Relaxed structures from a DFT study of interstitial He at the Si core of the basal 30° Shockley partial in SiC (P63mc)

They can include metastable forms and reference structures, such as a clean host or a free molecule. Learned potentials proposed many of the starting structures, and made any amorphous part.

The defect in the dipole's cell (C448HeSi448), relaxed in r2SCAN:
897
Lattice="19.1785 -20.1684 -0.681 18.2296 20.1684 0.7312 0 0 12.3107" pbc="T T T"
Si 11.868 0.265 0.046
Si 20.813 -2.2 0.129
C 15.393 -0.33 0.085
C 17.271 -17.957 0.196
Si 20.836 -17.332 0.198
C 20.895 -5.354 0.24
Si 19.104 -4.729 0.227
C 19.048 -2.835 0.156
C 24.429 -2.8 0.18
Si 15.49 -2.219 0.192
Si 26.206 -2.136 0.187
C 15.553 -15.435 0.289
C 20.888 -15.442 0.251
Si 19.114 -14.809 0.262
C 19.141 -12.913 0.292
C 24.502 -12.926 0.315
Si 15.585 -12.288 0.326
Si 20.926 -12.289 0.292
C 15.592 -10.404 0.326
C 20.932 -10.398 0.303
Si 17.369 -9.772 0.302
Si 22.714 -9.762 0.323
C 17.362 -7.88 0.284
C 22.706 -7.861 0.316
Si 15.582 -7.261 0.298
Si 20.918 -7.244 0.283
C 15.562 -5.376 0.271
Si 13.781 -4.756 0.311
Si 24.472 -4.696 0.276
C 13.741 -2.863 0.275
Si 10.249 -2.318 0.337
C 13.806 -12.904 0.366
C 10.257 -10.391 0.427
C 26.288 -10.403 0.384
Si 12.037 -9.775 0.376
C 12.033 -7.893 0.356
Si 10.253 -7.286 0.417
Si 26.284 -7.211 0.391
C 10.249 -5.414 0.421
C 26.28 -5.3 0.357
Si 28.071 -9.768 0.451
C 28.066 -7.855 0.478
Si 8.479 -4.785 0.496
Si 29.895 -4.698 0.546
C 8.486 -2.907 0.535
C 31.673 -5.351 0.599
C 29.94 -2.8 0.609
Si 8.667 0.248 0.592
C 3.22 -2.845 0.667
Si 4.998 -2.222 0.651
Si 31.753 -2.192 0.695
C 5.074 -0.327 0.749
C 31.876 -0.297 0.844
Si 3.326 0.312 0.779
Si 35.423 0.321 0.843
Si 30.136 0.343 0.92
C 3.426 2.203 0.875
Si 7.05 2.788 0.939
C 8.848 2.115 0.989
C 30.2 2.242 1.028
Si 33.74 2.845 0.966
C 7.09 4.685 0.996
Si 5.303 5.339 0.965
Si 7.112 7.861 1.041
Si 28.478 2.974 1.135
Si 10.698 5.297 1.122
Si 32.018 5.374 1.072
C 10.69 7.212 1.124
C 28.49 4.829 1.16
Si 26.709 5.421 1.237
C 26.708 7.298 1.23
Si 12.472 7.853 1.206
Si 28.488 7.905 1.172
C 12.465 9.753 1.217
Si 24.926 10.399 1.227
C 24.929 12.28 1.223
Si 12.473 12.923 1.25
C 24.992 2.25 1.303
C 12.497 4.684 1.258
C 23.18 4.753 1.318
Si 16.077 5.349 1.327
Si 21.403 5.372 1.34
C 16.052 7.246 1.283
C 21.383 7.264 1.308
Si 17.828 7.876 1.304
Si 23.153 7.896 1.283
C 17.818 9.765 1.292
C 23.149 9.776 1.265
Si 14.249 10.389 1.262
Si 19.597 10.398 1.292
C 14.253 12.29 1.283
C 19.604 12.292 1.3
Si 17.828 12.914 1.309
Si 23.159 12.908 1.27
C 17.853 14.804 1.341
C 23.174 14.791 1.301
Si 16.082 15.438 1.341
Si 21.41 15.431 1.338
Si 25.046 0.346 1.404
C 14.34 2.189 1.421
C 19.705 2.215 1.425
Si 12.524 2.786 1.353
Si 17.917 2.837 1.424
Si 23.22 2.865 1.364
C 17.865 4.726 1.357
C 16.134 17.333 1.404
Si 17.923 17.963 1.42
C 23.321 -0.3 1.507
Si 19.803 0.32 1.53
C 18.004 19.859 1.499
C 18.056 -0.322 1.572
Si 14.451 0.298 1.599
C 19.932 -17.959 1.723
Si 18.167 -17.329 1.742
C 16.392 -2.847 1.731
C 21.725 -2.824 1.691
Si 18.148 -2.211 1.684
Si 23.494 -2.182 1.682
C 12.662 -0.352 1.693
C 18.216 -15.439 1.796
Si 16.447 -14.806 1.827
Si 21.793 -14.815 1.799
C 21.819 -12.916 1.829
Si 18.252 -12.29 1.836
C 18.26 -10.402 1.84
Si 20.039 -9.768 1.838
C 14.694 -7.881 1.847
C 20.03 -7.872 1.824
Si 18.247 -7.253 1.816
C 18.224 -5.365 1.779
C 23.58 -5.335 1.817
Si 16.44 -4.74 1.792
Si 21.78 -4.719 1.773
C 27.206 -2.724 1.807
Si 12.828 -2.234 1.807
C 16.471 -12.913 1.856
Si 12.924 -12.276 1.915
Si 23.606 -12.293 1.851
C 12.927 -10.398 1.907
C 23.61 -10.396 1.869
Si 14.702 -9.772 1.867
Si 25.394 -9.759 1.914
C 25.387 -7.847 1.92
Si 12.913 -7.267 1.883
Si 23.597 -7.23 1.86
C 12.894 -5.38 1.867
Si 11.113 -4.758 1.943
Si 27.191 -4.654 1.901
Si 9.364 -9.775 1.975
C 9.362 -7.899 1.962
Si 7.589 -7.277 2.022
Si 28.966 -7.223 2.035
C 7.598 -5.401 2.045
C 11.067 -2.832 1.95
C 28.976 -5.317 2.053
Si 5.838 -4.75 2.106
Si 7.665 -2.259 2.117
Si 29.048 -2.157 2.149
Si 32.582 -4.723 2.163
C 5.876 -2.856 2.164
C 32.633 -2.825 2.232
Si 2.348 -2.209 2.217
C 7.826 -0.367 2.195
Si 34.432 -2.202 2.27
C 2.42 -0.314 2.295
Si 0.668 0.319 2.319
Si 6.026 0.287 2.278
Si 27.612 0.548 2.252
C 34.52 -0.306 2.37
Si 32.761 0.329 2.408
C 6.126 2.175 2.445
Si 4.344 2.82 2.431
C 29.248 -0.287 2.466
C 32.844 2.219 2.5
C 4.395 4.713 2.489
Si 9.781 2.727 2.619
Si 31.09 2.858 2.57
C 9.791 4.646 2.626
C 31.124 4.748 2.617
Si 8.001 5.31 2.56
C 8.008 7.222 2.585
C 27.616 2.361 2.687
Si 29.369 5.417 2.693
C 29.376 7.294 2.704
Si 9.792 7.85 2.653
C 9.787 9.756 2.68
Si 11.569 10.393 2.746
Si 25.851 2.914 2.811
C 25.826 4.789 2.793
Si 13.395 5.329 2.799
Si 24.054 5.396 2.841
C 13.375 7.231 2.76
C 18.721 7.255 2.849
C 24.043 7.281 2.819
Si 15.154 7.866 2.81
Si 20.494 7.884 2.845
Si 25.817 7.903 2.776
C 15.144 9.759 2.807
C 20.486 9.77 2.829
C 25.815 9.777 2.758
Si 16.926 10.394 2.829
Si 22.262 10.402 2.809
C 11.57 12.301 2.773
C 16.932 12.291 2.843
C 22.268 12.29 2.811
Si 15.153 12.915 2.832
Si 20.496 12.914 2.839
C 26.014 -0.255 2.919
C 11.607 2.136 2.895
C 22.357 2.229 2.925
Si 15.239 2.824 2.948
Si 20.577 2.847 2.949
C 15.191 4.713 2.866
C 20.527 4.735 2.891
Si 18.745 5.36 2.888
C 15.179 14.807 2.864
C 20.517 14.801 2.871
Si 18.75 15.435 2.889
C 18.796 17.329 2.948
Si 22.441 0.334 3.036
C 17.037 2.206 2.973
C 15.403 -0.334 3.13
C 20.696 -0.312 3.088
Si 17.148 0.31 3.086
C 19.048 -2.834 3.237
Si 20.812 -2.2 3.21
C 17.27 -17.957 3.272
Si 20.837 -17.333 3.273
C 20.888 -15.442 3.328
Si 19.114 -14.809 3.339
C 15.562 -5.376 3.345
C 20.895 -5.354 3.32
Si 19.103 -4.729 3.307
C 13.742 -2.867 3.332
C 24.442 -2.79 3.255
Si 15.491 -2.223 3.257
Si 26.226 -2.113 3.258
Si 11.791 0.255 3.294
C 15.553 -15.435 3.365
C 13.806 -12.905 3.443
C 19.141 -12.914 3.369
C 24.5 -12.923 3.392
Si 15.585 -12.289 3.402
Si 20.926 -12.29 3.369
C 15.592 -10.404 3.4
C 20.932 -10.398 3.38
Si 17.369 -9.772 3.379
Si 22.714 -9.763 3.401
C 12.033 -7.893 3.433
C 17.362 -7.88 3.36
C 22.705 -7.862 3.395
Si 15.582 -7.262 3.376
Si 20.917 -7.245 3.361
C 26.282 -5.297 3.433
Si 13.782 -4.758 3.384
Si 24.477 -4.69 3.353
C 10.256 -10.39 3.505
C 26.288 -10.402 3.462
Si 12.036 -9.775 3.452
Si 28.071 -9.767 3.529
Si 10.253 -7.287 3.485
Si 26.285 -7.209 3.468
C 10.248 -5.416 3.492
C 28.067 -7.854 3.555
Si 8.476 -4.791 3.584
Si 29.894 -4.697 3.629
C 8.474 -2.917 3.646
Si 10.228 -2.317 3.597
C 31.672 -5.35 3.678
C 3.221 -2.844 3.739
C 29.936 -2.798 3.7
Si 5 -2.222 3.72
Si 31.749 -2.188 3.779
C 5.083 -0.327 3.793
Si 3.33 0.312 3.836
Si 8.593 0.262 3.841
C 31.858 -0.295 3.939
Si 35.424 0.321 3.919
C 3.428 2.202 3.95
Si 30.102 0.348 4.028
Si 7.036 2.803 4.024
Si 33.739 2.845 4.042
Si 5.3 5.344 4.044
C 8.812 2.139 4.086
C 30.202 2.237 4.115
C 7.082 4.696 4.076
Si 32.018 5.373 4.149
Si 7.111 7.861 4.118
C 10.217 -0.507 4.159
Si 28.472 2.925 4.228
C 28.483 4.798 4.244
Si 10.7 5.297 4.197
C 10.69 7.212 4.2
Si 28.486 7.905 4.25
He 27.563 0.56 4.258
C 12.503 4.688 4.329
Si 26.71 5.412 4.316
C 26.709 7.293 4.308
Si 12.473 7.853 4.283
C 12.465 9.753 4.294
C 23.15 9.775 4.342
Si 14.249 10.39 4.34
Si 24.927 10.399 4.304
C 24.929 12.281 4.299
Si 12.472 12.923 4.327
Si 23.159 12.908 4.345
C 25.007 2.258 4.383
Si 12.537 2.796 4.425
Si 23.229 2.864 4.441
C 17.864 4.724 4.435
C 23.184 4.752 4.396
Si 16.076 5.348 4.405
Si 21.405 5.372 4.417
C 16.052 7.245 4.361
C 21.384 7.264 4.385
Si 17.828 7.875 4.381
Si 23.154 7.895 4.36
C 17.818 9.764 4.37
Si 19.597 10.398 4.37
C 14.253 12.291 4.361
C 19.604 12.292 4.378
Si 17.828 12.914 4.387
C 17.854 14.804 4.419
C 23.174 14.792 4.374
Si 16.082 15.437 4.419
Si 21.41 15.431 4.413
Si 25.105 0.364 4.472
C 14.357 2.191 4.493
C 19.704 2.215 4.503
Si 17.915 2.835 4.503
C 16.134 17.333 4.481
Si 17.924 17.963 4.497
C 23.361 -0.292 4.579
Si 19.795 0.319 4.61
C 18.004 19.859 4.577
C 12.847 -0.367 4.75
C 18.04 -0.32 4.653
Si 14.536 0.297 4.661
C 19.934 -17.96 4.8
Si 18.168 -17.33 4.819
Si 21.783 -4.717 4.85
C 16.382 -2.843 4.81
C 21.732 -2.821 4.767
Si 18.142 -2.209 4.762
Si 23.504 -2.177 4.756
C 18.216 -15.44 4.873
Si 16.446 -14.806 4.904
Si 21.79 -14.811 4.877
C 16.471 -12.912 4.934
C 21.817 -12.913 4.907
Si 18.252 -12.29 4.913
Si 23.606 -12.293 4.929
C 18.259 -10.402 4.918
C 23.61 -10.396 4.947
Si 14.707 -9.778 4.945
Si 20.038 -9.768 4.916
C 14.705 -7.894 4.924
C 20.029 -7.872 4.902
Si 18.245 -7.253 4.894
Si 23.598 -7.23 4.936
C 12.927 -5.419 4.944
C 18.221 -5.364 4.857
C 23.582 -5.334 4.892
Si 16.436 -4.738 4.87
C 27.2 -2.72 4.889
Si 12.873 -2.261 4.88
Si 12.924 -12.275 4.991
C 12.928 -10.397 4.984
Si 25.394 -9.759 4.991
C 9.365 -7.891 5.04
C 25.388 -7.846 4.997
Si 12.93 -7.287 4.961
Si 11.154 -4.838 5.018
Si 27.19 -4.651 4.979
C 11.167 -3.009 5.02
Si 9.366 -9.771 5.053
Si 7.588 -7.278 5.101
Si 28.965 -7.223 5.113
C 7.59 -5.406 5.125
C 28.974 -5.319 5.132
Si 5.829 -4.756 5.184
Si 32.584 -4.724 5.24
C 5.843 -2.87 5.244
Si 7.602 -2.251 5.199
Si 29.031 -2.142 5.24
C 32.639 -2.829 5.308
Si 2.355 -2.209 5.295
Si 34.435 -2.202 5.346
C 7.614 -0.358 5.296
C 2.439 -0.313 5.371
C 34.529 -0.307 5.444
Si 0.676 0.317 5.395
Si 5.929 0.303 5.369
Si 32.776 0.329 5.479
C 6.101 2.189 5.526
Si 4.334 2.832 5.511
C 29.193 -0.264 5.577
C 32.849 2.22 5.578
Si 31.095 2.861 5.648
C 4.388 4.721 5.567
Si 8.002 5.311 5.637
Si 9.799 2.74 5.687
C 9.797 4.653 5.702
C 31.126 4.75 5.694
C 8.008 7.223 5.663
Si 9.793 7.849 5.731
C 27.603 2.365 5.801
Si 29.371 5.418 5.764
C 13.374 7.229 5.839
C 29.377 7.295 5.777
C 9.787 9.756 5.757
C 25.816 9.778 5.835
Si 11.569 10.393 5.824
C 10.244 -0.516 5.899
Si 25.846 2.921 5.9
C 15.189 4.712 5.947
C 25.824 4.793 5.875
Si 13.393 5.326 5.88
Si 24.053 5.398 5.92
C 18.722 7.254 5.926
C 24.043 7.282 5.897
Si 15.154 7.865 5.888
Si 20.494 7.884 5.922
Si 25.818 7.903 5.852
C 15.144 9.758 5.884
C 20.487 9.77 5.907
Si 16.926 10.393 5.907
Si 22.263 10.402 5.886
C 11.569 12.301 5.851
C 16.932 12.29 5.921
C 22.269 12.291 5.888
Si 15.153 12.914 5.909
Si 20.496 12.915 5.917
C 15.18 14.806 5.942
C 20.519 14.802 5.948
C 25.966 -0.274 6.037
C 11.637 2.154 5.955
C 22.363 2.229 6.002
Si 15.235 2.823 6.029
Si 20.58 2.846 6.025
C 20.529 4.735 5.968
Si 18.746 5.36 5.965
Si 18.751 15.436 5.967
C 18.799 17.331 6.025
Si 22.457 0.335 6.108
C 17.034 2.206 6.054
C 15.394 -0.33 6.24
C 20.707 -0.311 6.161
Si 11.868 0.265 6.201
Si 17.144 0.311 6.184
Si 27.609 0.553 6.237
C 19.051 -2.834 6.312
C 24.434 -2.797 6.335
Si 15.49 -2.219 6.347
Si 20.816 -2.199 6.285
Si 26.211 -2.131 6.346
C 17.271 -17.957 6.35
Si 20.835 -17.332 6.353
C 15.553 -15.435 6.443
C 20.887 -15.442 6.406
Si 19.114 -14.809 6.417
C 19.141 -12.913 6.447
Si 20.925 -12.289 6.448
C 17.362 -7.879 6.439
Si 20.918 -7.244 6.438
C 15.562 -5.376 6.426
C 20.896 -5.353 6.396
Si 19.104 -4.729 6.383
Si 24.474 -4.694 6.431
C 13.741 -2.863 6.43
C 13.806 -12.904 6.52
C 24.502 -12.926 6.47
Si 15.585 -12.288 6.481
C 15.592 -10.404 6.481
C 20.932 -10.398 6.458
C 26.288 -10.402 6.54
Si 12.037 -9.775 6.531
Si 17.369 -9.772 6.458
Si 22.714 -9.762 6.479
C 12.033 -7.893 6.511
C 22.706 -7.861 6.472
Si 15.582 -7.261 6.454
Si 26.285 -7.209 6.546
C 26.282 -5.296 6.512
Si 13.781 -4.756 6.466
Si 10.249 -2.318 6.492
C 10.257 -10.391 6.582
Si 28.071 -9.767 6.606
C 28.067 -7.855 6.633
Si 10.253 -7.286 6.572
C 10.249 -5.414 6.576
Si 8.479 -4.785 6.651
Si 29.898 -4.701 6.704
C 8.486 -2.907 6.691
Si 8.667 0.248 6.747
C 31.675 -5.352 6.755
C 3.22 -2.845 6.822
C 29.946 -2.807 6.77
Si 4.998 -2.222 6.806
Si 31.759 -2.194 6.853
C 5.074 -0.327 6.905
Si 3.325 0.312 6.934
C 31.898 -0.3 7.008
Si 35.424 0.321 6.997
C 3.425 2.203 7.03
Si 30.165 0.338 7.093
C 8.847 2.115 7.145
Si 7.05 2.788 7.094
Si 33.741 2.845 7.121
Si 5.303 5.339 7.12
C 30.21 2.241 7.193
C 7.09 4.685 7.152
Si 32.018 5.374 7.227
Si 7.112 7.861 7.196
Si 28.487 2.976 7.309
C 28.493 4.83 7.322
Si 10.698 5.297 7.277
C 10.69 7.212 7.279
Si 28.488 7.904 7.327
C 12.497 4.684 7.413
Si 26.711 5.42 7.394
C 16.052 7.246 7.438
C 26.709 7.297 7.386
Si 12.472 7.853 7.361
Si 23.154 7.896 7.438
C 12.465 9.754 7.372
C 17.818 9.765 7.447
C 23.15 9.775 7.42
Si 14.249 10.389 7.417
Si 19.597 10.398 7.447
Si 24.927 10.399 7.382
C 14.254 12.29 7.438
C 24.929 12.28 7.378
Si 12.473 12.922 7.405
Si 23.159 12.908 7.425
C 25 2.252 7.469
Si 12.524 2.786 7.508
Si 23.225 2.864 7.523
C 17.865 4.726 7.512
C 23.183 4.752 7.475
Si 16.077 5.349 7.482
Si 21.405 5.372 7.495
C 21.384 7.264 7.463
Si 17.828 7.875 7.459
C 19.604 12.292 7.455
Si 17.828 12.914 7.464
C 17.854 14.804 7.496
C 23.174 14.791 7.456
Si 16.082 15.437 7.496
Si 21.41 15.431 7.493
Si 25.077 0.353 7.583
C 14.34 2.189 7.576
C 19.705 2.215 7.579
Si 17.917 2.837 7.579
C 16.134 17.333 7.559
Si 17.924 17.963 7.575
C 18.057 -0.322 7.726
C 23.344 -0.297 7.674
Si 19.805 0.32 7.685
C 18.005 19.859 7.653
C 21.729 -2.822 7.847
Si 18.149 -2.21 7.839
Si 23.501 -2.181 7.839
C 12.662 -0.352 7.848
Si 14.451 0.298 7.754
C 19.932 -17.959 7.878
Si 18.168 -17.329 7.898
C 18.225 -5.365 7.934
Si 16.441 -4.739 7.947
Si 21.782 -4.717 7.928
C 16.393 -2.846 7.886
C 18.216 -15.44 7.951
Si 16.447 -14.806 7.982
Si 21.793 -14.815 7.954
C 16.471 -12.913 8.011
C 21.819 -12.916 7.984
Si 18.252 -12.29 7.991
Si 23.606 -12.293 8.006
C 18.26 -10.402 7.995
C 23.61 -10.396 8.024
Si 14.703 -9.771 8.022
Si 20.039 -9.768 7.993
C 14.694 -7.881 8.002
C 20.03 -7.872 7.979
Si 12.913 -7.266 8.038
Si 18.247 -7.253 7.971
Si 23.597 -7.229 8.015
C 12.894 -5.38 8.022
C 23.582 -5.333 7.972
C 27.209 -2.718 7.969
Si 12.827 -2.234 7.962
Si 12.925 -12.274 8.07
C 12.928 -10.397 8.062
Si 9.364 -9.775 8.13
Si 25.394 -9.759 8.069
C 9.362 -7.899 8.117
C 25.388 -7.846 8.074
Si 11.113 -4.758 8.099
Si 27.192 -4.653 8.058
C 11.067 -2.832 8.106
Si 7.589 -7.277 8.177
Si 28.966 -7.224 8.191
C 7.598 -5.401 8.2
C 28.976 -5.319 8.209
Si 5.838 -4.75 8.261
Si 32.584 -4.724 8.319
C 5.876 -2.856 8.319
Si 7.665 -2.259 8.273
Si 29.056 -2.16 8.308
C 32.637 -2.828 8.39
Si 2.348 -2.209 8.373
Si 34.436 -2.202 8.427
C 7.826 -0.367 8.351
Si 6.025 0.287 8.433
C 2.421 -0.314 8.45
C 34.53 -0.307 8.528
Si 0.668 0.319 8.474
Si 27.641 0.551 8.546
C 29.284 -0.294 8.634
Si 32.775 0.329 8.567
C 6.125 2.175 8.601
Si 4.344 2.82 8.586
C 4.394 4.713 8.644
C 32.851 2.219 8.658
Si 31.099 2.863 8.729
Si 8.001 5.31 8.715
C 8.008 7.222 8.74
Si 9.78 2.727 8.775
C 9.791 4.646 8.781
C 31.128 4.752 8.773
Si 9.792 7.85 8.808
C 9.787 9.756 8.835
C 27.622 2.376 8.872
Si 29.374 5.423 8.851
C 13.375 7.231 8.915
C 29.378 7.299 8.859
Si 25.818 7.903 8.931
C 25.815 9.777 8.913
Si 11.57 10.392 8.901
C 11.57 12.3 8.929
Si 25.852 2.919 8.979
C 15.191 4.713 9.021
C 20.526 4.736 9.046
C 25.828 4.792 8.952
Si 13.395 5.329 8.954
Si 18.745 5.361 9.043
Si 24.054 5.397 8.998
C 18.721 7.255 9.004
C 24.043 7.282 8.975
Si 15.154 7.866 8.966
Si 20.494 7.884 9
C 15.144 9.758 8.962
C 20.486 9.77 8.984
Si 16.926 10.394 8.984
Si 22.262 10.402 8.964
C 16.933 12.29 8.998
C 22.268 12.29 8.966
Si 15.154 12.914 8.987
Si 20.496 12.914 8.995
C 15.18 14.806 9.02
C 20.517 14.801 9.026
Si 18.75 15.435 9.045
C 26.047 -0.249 9.143
C 11.607 2.136 9.051
C 17.036 2.206 9.127
C 22.354 2.23 9.079
Si 15.238 2.824 9.103
Si 20.575 2.847 9.103
C 18.796 17.329 9.103
C 20.696 -0.311 9.242
Si 17.147 0.31 9.24
Si 22.442 0.335 9.193
C 15.402 -0.335 9.284
C 17.273 -17.957 9.429
Si 20.837 -17.333 9.429
C 19.049 -2.834 9.392
C 24.447 -2.787 9.413
Si 15.49 -2.223 9.412
Si 20.813 -2.199 9.365
Si 26.235 -2.118 9.433
Si 11.791 0.255 9.449
C 15.555 -15.434 9.521
C 20.888 -15.442 9.483
Si 19.114 -14.809 9.494
C 19.141 -12.914 9.525
C 24.499 -12.923 9.547
Si 20.926 -12.29 9.525
C 20.932 -10.398 9.535
Si 17.369 -9.772 9.534
C 17.362 -7.88 9.515
C 22.705 -7.862 9.549
Si 15.583 -7.261 9.531
Si 20.918 -7.244 9.516
C 15.562 -5.376 9.5
C 20.895 -5.354 9.474
Si 13.782 -4.758 9.539
Si 19.103 -4.729 9.462
Si 24.479 -4.689 9.508
C 13.742 -2.867 9.487
C 13.807 -12.903 9.598
Si 15.586 -12.288 9.558
C 15.593 -10.404 9.555
C 26.288 -10.403 9.617
Si 12.037 -9.774 9.607
Si 22.714 -9.763 9.556
C 12.033 -7.892 9.589
Si 10.253 -7.287 9.641
Si 26.285 -7.211 9.623
C 10.248 -5.416 9.647
C 26.283 -5.299 9.588
C 10.257 -10.388 9.661
Si 28.071 -9.768 9.684
C 28.067 -7.856 9.71
Si 8.476 -4.791 9.74
C 31.674 -5.352 9.833
Si 29.895 -4.702 9.784
C 8.474 -2.917 9.801
Si 10.228 -2.317 9.753
C 3.221 -2.844 9.894
C 29.94 -2.807 9.855
Si 5 -2.222 9.876
Si 31.752 -2.188 9.935
C 5.083 -0.327 9.948
Si 3.329 0.312 9.991
Si 8.593 0.262 9.996
C 31.87 -0.294 10.096
Si 35.427 0.321 10.077
C 3.428 2.202 10.105
Si 30.115 0.352 10.172
C 8.812 2.139 10.241
Si 7.036 2.803 10.179
Si 33.743 2.846 10.199
C 7.082 4.696 10.231
Si 5.3 5.343 10.199
C 10.217 -0.507 10.315
C 30.209 2.242 10.271
Si 32.02 5.376 10.305
Si 7.111 7.861 10.274
Si 28.48 2.938 10.386
C 28.49 4.811 10.4
Si 10.7 5.297 10.352
C 10.69 7.212 10.356
Si 12.473 7.852 10.439
Si 28.488 7.908 10.406
C 12.465 9.753 10.45
C 24.993 2.261 10.538
C 12.503 4.688 10.484
Si 26.713 5.417 10.472
C 16.051 7.245 10.516
C 21.383 7.265 10.541
C 26.71 7.296 10.463
Si 17.827 7.875 10.537
Si 23.154 7.897 10.515
C 17.818 9.765 10.525
C 23.15 9.776 10.498
Si 14.249 10.389 10.495
Si 19.597 10.398 10.525
Si 24.927 10.4 10.459
C 14.254 12.29 10.516
C 19.604 12.292 10.533
C 24.929 12.281 10.455
Si 12.473 12.922 10.483
Si 17.828 12.914 10.542
Si 23.159 12.909 10.5
C 23.174 14.792 10.529
Si 25.1 0.368 10.64
C 14.357 2.191 10.648
Si 12.537 2.796 10.58
Si 23.22 2.866 10.596
C 17.863 4.725 10.59
C 23.181 4.754 10.551
Si 16.075 5.348 10.56
Si 21.403 5.373 10.572
C 17.854 14.804 10.575
Si 16.083 15.437 10.575
Si 21.41 15.431 10.568
C 16.135 17.332 10.637
C 23.352 -0.289 10.733
C 19.701 2.215 10.657
Si 17.913 2.835 10.658
Si 17.924 17.963 10.654
C 18.007 19.858 10.734
C 18.037 -0.321 10.806
Si 14.536 0.297 10.816
Si 19.791 0.319 10.763
C 21.731 -2.821 10.922
Si 18.141 -2.209 10.917
Si 23.502 -2.174 10.911
C 12.847 -0.367 10.905
C 19.935 -17.96 10.956
Si 18.169 -17.33 10.976
C 18.217 -15.44 11.029
Si 21.79 -14.811 11.032
Si 18.245 -7.253 11.049
C 18.221 -5.364 11.012
C 23.582 -5.334 11.047
Si 16.435 -4.738 11.025
Si 21.783 -4.717 11.005
C 16.381 -2.843 10.965
C 27.199 -2.732 11.048
Si 12.873 -2.261 11.036
Si 16.447 -14.805 11.06
C 16.471 -12.912 11.089
C 21.817 -12.913 11.062
Si 12.925 -12.273 11.147
Si 18.252 -12.29 11.069
Si 23.606 -12.293 11.085
C 12.929 -10.396 11.14
C 18.259 -10.402 11.073
C 23.61 -10.396 11.102
Si 14.708 -9.777 11.1
Si 20.038 -9.768 11.071
Si 25.394 -9.759 11.146
C 14.705 -7.894 11.079
C 20.029 -7.872 11.057
Si 12.93 -7.286 11.116
Si 23.597 -7.23 11.091
C 12.927 -5.419 11.099
Si 27.189 -4.659 11.136
Si 9.366 -9.771 11.208
C 9.365 -7.891 11.196
C 25.388 -7.847 11.152
Si 11.154 -4.838 11.173
C 11.167 -3.009 11.175
Si 7.588 -7.278 11.256
Si 28.965 -7.226 11.268
C 7.59 -5.406 11.281
C 28.974 -5.322 11.287
Si 5.829 -4.756 11.339
Si 32.584 -4.724 11.395
C 5.843 -2.87 11.399
Si 7.602 -2.251 11.354
Si 29.025 -2.15 11.38
C 32.639 -2.829 11.464
Si 2.355 -2.209 11.451
Si 34.436 -2.202 11.503
C 7.614 -0.358 11.451
C 2.439 -0.313 11.527
Si 5.929 0.303 11.525
C 34.53 -0.307 11.602
Si 0.677 0.317 11.552
Si 32.777 0.33 11.635
C 29.169 -0.265 11.672
C 6.101 2.189 11.681
C 32.851 2.22 11.734
Si 4.334 2.832 11.666
C 4.388 4.721 11.722
Si 9.8 2.74 11.842
Si 31.099 2.864 11.801
C 31.128 4.752 11.85
Si 8.002 5.311 11.792
C 8.008 7.223 11.818
C 27.591 2.381 11.922
C 9.797 4.653 11.858
Si 29.374 5.424 11.919
C 29.379 7.3 11.933
Si 9.793 7.849 11.886
C 9.787 9.755 11.913
Si 25.834 2.93 12.046
C 25.821 4.799 12.029
Si 13.393 5.326 12.035
C 13.374 7.229 11.994
Si 15.153 7.865 12.044
Si 25.818 7.905 12.008
C 15.144 9.758 12.04
C 25.816 9.779 11.991
Si 11.57 10.392 11.979
Si 22.263 10.402 12.042
C 11.57 12.3 12.007
C 22.269 12.291 12.044
C 10.244 -0.515 12.055
C 11.638 2.154 12.11
C 15.189 4.713 12.102
C 20.527 4.736 12.123
Si 18.745 5.361 12.12
Si 24.05 5.401 12.074
C 18.721 7.255 12.082
C 24.042 7.285 12.052
Si 20.494 7.884 12.078
C 20.486 9.77 12.062
Si 16.926 10.393 12.062
C 16.932 12.29 12.076
Si 15.154 12.914 12.065
Si 20.496 12.915 12.072
C 15.18 14.806 12.097
C 20.519 14.802 12.104
Si 18.751 15.436 12.123
C 25.938 -0.286 12.175
C 17.034 2.206 12.21
C 22.354 2.23 12.156
Si 15.235 2.823 12.184
Si 20.575 2.847 12.18
C 18.8 17.331 12.181
C 20.696 -0.312 12.313
Si 17.143 0.311 12.339
Si 22.442 0.335 12.257
Si 27.586 0.556 12.251
